PET-OMAD-S (machine-learned potential) gives the neutral V_{In} defect in Nb₂Ru₃In (P4/mmm) (relative to the pure elements, supercell of 24 atoms) a ΔEf of 1.52 eV.

rVV10 gives a sheet of Y2GeCl2 (R-3m) (3 layers) an IP of 4.41 eV.

DFT-PBEsol gives Ba₄CaF₁₀ (I4/m) (remark: without LO-TO splitting) a highest Γ-point phonon frequency of 321 cm⁻¹.

hybrid DFT (HSE06) gives MgCdTeSe (Cc) a vt (polycrystal) of 1.827 km/s and a Debye temperature derived from elastic moduli of 194.7 K.

DFT-PBEsol gives the neutral Hᵢ defect in VPt₁₄Ni (P4/mmm) (supercell of 32 atoms) (remark: doubtful: this method may have relaxed the cell to another structure than the given one) a M_tot per cell of 1.326 Bohr magnetons and a maximum local spin moment of 0.550 Bohr magnetons.

DFT-PBEsol predicts that Pt substituting for Co in Heusler FeCo2Ge (Fm-3m) (1 in 16) (remark: doubtful) has a spin polarisation of the electronic states near the Fermi level of -66.62 %.

rev-vdW-DF2 gives the neutral Vac_{N} defect (site 3 of 3) in Ta₃V₂N₅ (P6̄m2) (relative to the pure elements, supercell of 40 atoms) (remark: doubtful: it includes the strain energy of another functional's geometry) a ΔEf of 5.09 eV.

r²SCAN+rVV10 predicts that FeNbF₆ (Fm3̄m) (remark: doubtful: the run may have ended in a false, metastable or unconverged electronic or spin state) has a D(E) averaged from about 0.4 eV below to about 0.4 eV above EF of 0.558 states/eV per atom and a spin polarisation of the electronic states near the Fermi level of -100 %.

DFT (r2SCAN) predicts that the Ni_{Pd} defect (site 4 of 4) in YPd₉In₂ (P4/mmm) (sublattice concentration 1/18) has a D(E) averaged from about 0.4 eV below to about 0.4 eV above EF of 0.592 states/eV per atom, a spin polarisation of the electronic states near the Fermi level of -13.09 %, a M_tot per cell of 1.205 Bohr magnetons and a maximum local spin moment of 0.850 Bohr magnetons.

r²SCAN+D3(BJ) predicts that RbBrF₂ (R3̄m) has an effective mass of electrons of 1.14 mₑ.

DFT (r2SCAN) predicts that Cd₂ZnNAs (P2₁/m) has a density of 6.995 g/cc, an average distance from each atom to its closest neighbor of 2.211 Å, an a-axis length of 6.752 Å, a b of 3.668 Å, a c lattice constant of 7.558 Å and a conventional-cell β of 105.9 degrees.

MS-PBEl gives Cs₃RbBi₄H₄ (P1) (remark: doubtful: it includes the strain energy of another functional's geometry) a formation energy from the elements of -0.11 eV/atom.